Formula; Symmetry; Method; Remark; Mixing enthalpy with respect to P21/m CsHgBrI2 and P21/m CsHgBrCl2 [meV per atom]
Cs2Hg2Br2I3Cl; Pm, No. 6; PBEsol+D3(BJ); doubtful: it includes the strain energy of another functional's geometry; 2.159